Simulation summary

When ordered Cd$_{0.5}$Hg$_{0.5}$S (#122) is calculated with HISS, the calculated band-gap energy is 1.68 eV.